| compound | system | functional | remark | result |
|---|---|---|---|---|
| β-Si3N4(0001) with 6.0 NH2 and 6.0 NH per nm² | etch step (*N)2(*NH)Ti(NH2) + HF(g) → (*N)2(*NH)TiF + NH3(g) (HF replacing NH2; Ti in place of the reacting Si atom), 1.50 nm² cell | r2SCAN+rVV10 | this method missed its lab check on barriers; a higher saddle may lie on the way; the saddle covers only a later part of the step; the saddle covers only part of the step | Ea,rev (from adsorbed products) 0.20 eV |
| stepped H-terminated 4H-SiC(0001) surface with bilayer-high steps | reaction SiH4(g) + H* → SiH3* + H2(g) (exchange with a surface group; the molecule's Si atom gives one of its own H atoms to the leaving group, and takes the surface's) at a surface C atom at a step's edge, lateral cell area of 2.62 nm² | HSE06-D3(BJ)//r2SCAN+rVV10 | not checked against measurements; a higher saddle may lie on the way; the saddle covers only a later part of the step; the saddle covers only part of the step | Ea,rev (from adsorbed products) 2.82 eV |
| an O vacancy near the interface of SiO2 on relaxed Si0.25Ge0.75(001) | 0.1 Å into the Si0.25Ge0.75 from interface 1, total charge 0, reaction: Si-Si + H2 → Si-H + H-Si | HISS | one path at one site in one model; may include a change elsewhere in the stack; not checked against measurements | Ea,rev 2.35 eV |
| interface-adjacent O vacancy for o-HfO2(100) on a-SiO2 | 5.0 Å into the amorphous SiO2 from interface 1, total charge 0, reaction: Si-Si + H2O → Si-OH + H-Si | HISS | one path at one site in one model; may include a change elsewhere in the stack; the products have a lower arrangement; not checked against measurements | Ea,rev 2.66 eV |
| Si dangling bond back-bonded to two Si and one O near the HfO2/Si(001) interface | 0.4 Å into the Si from interface 1, the upper (001) face of Si against HfO2, total charge 0, reaction: Si-H + H2O → Si-OH + H2 | RPBE | one path at one site in one model; more than one step, with one saddle converged; not checked against measurements | Ea,rev 2.09 eV |
| clean (001)-oriented slab of monoclinic HfO2 | etch step Br2(g) → Br (on 1 Hf and 1 O) + Br (on 2 Hf), with the surface's Hf-O formed, and Hf-O parted (Br2 breaking its Br-Br bond), A = 1.06 nm² per surface cell | RPBE//r2SCAN+rVV10 | not checked against measurements; a higher saddle may lie on the way; the saddle covers only a later part of the step; the saddle covers only part of the step; the surface is metastable, as it has a lower form | reverse reaction barrier 0.20 eV |
| ScF3(100) at its fivefold site | ligand transfer F* + Sn(acac)2 → acac* + SnF(acac), which hands acac to a top Sc atom (originally bonded to 5 F), A = 1.62 nm² per surface cell | r2SCAN+rVV10 | this method missed its lab check on barriers; a higher saddle may lie on the way; a lower path may exist; the saddle covers only a later part of the step; the saddle covers only part of the step | reverse activation barrier relative to the adsorbed products 0.36 eV |
| Si DB backed by three O atoms near the Si0.75Ge0.25(110)/SiO2 interface, Si0.75Ge0.25 strained to Si | 4.3 Å into the amorphous SiO2 from interface 2, total charge 0, reaction: Si-H + HF → Si-F + H2 | r2SCAN+rVV10 | one path at one site in one model; the products have a lower arrangement; not checked against measurements | Ea,rev 2.43 eV; ΔE_rxn -0.88 eV |
| Si(100)-(2×1) passivated with one Br per dimer atom (two per dimer) | etch step (*Si)2SiBr2 + HBr(g) → (*Si)SiBr3 + *SiH (HBr breaking the Si-Si back bond; once the site has reacted with 1 Br2), A = 1.18 nm² per surface cell | rev-vdW-DF2//r2SCAN+rVV10 | r2SCAN+rVV10 missed its lab check on barriers; a higher saddle may lie on the way; a lower path may exist; includes the strain of a crowded layer; one ligand starts as a bridge to another atom; other bonds change too; the saddle covers only a later part of the step; the saddle covers only part of the step | reverse reaction barrier 1.75 eV |
| GaN(10-10), with one NH2 on each top Ga and one H on each top N | etch step *Ga + *NH2 + HCl(g) + H2O(g) → *Ga-Cl + H2O(g) + NH3(g) (HCl turning NH2 into NH3, with H2O as the proton's relay), 0.99 nm² cell | RPBE//r2SCAN+rVV10 | not checked against measurements; a higher saddle may lie on the way; a lower path may exist; the saddle covers only a later part of the step; the saddle covers only part of the step | Ea,rev (from adsorbed products) 1.16 eV |
| ordinary Si-O bond in the near-interface region of a-SiO2 on a-InGaZnO4, model 2 | 0.8 Å into the amorphous SiO2 from interface 2, total charge 0, reaction: Si-O + H2 → Si-H + H-O | r2SCAN+rVV10 | one path at one site in one model; the climb out of an intermediate well exceeds this barrier; more than one step, with one saddle converged; not checked against measurements | Ea,rev 0.29 eV |
| (10-10) surface of AlN with one NH2 bonded to each outermost aluminum atom and one H to each outermost nitrogen atom | etch step *Al + *NH2 + HF(g) + NH3(g) → *Al-F + NH3(g) + NH3(g) (HF turning NH2 into NH3, with NH3 as the proton's relay), 0.93 nm² slab model | RPBE//r2SCAN+rVV10 | not checked against measurements; a barrierless path may exist; a higher saddle may lie on the way; the saddle covers only a later part of the step; the saddle covers only part of the step | Ea,rev (from adsorbed products) 0.32 eV |